{"formula": "TiCl₄ on the (001) face of fluorinated monoclinic ZrO₂ with 7.5 bridging F/nm²", "case": "associative (non-dissociative) adsorption at 0.93 nm⁻²", "xc": "r2SCAN+rVV10", "closest bonding distance of adsorbate Cl to surface Zr [Å]": 2.64, "closest bonding distance of adsorbate Ti to surface O [Å]": 1.90, "largest Ti-Cl bond length change, adsorbed minus free molecule [Å]": 0.251}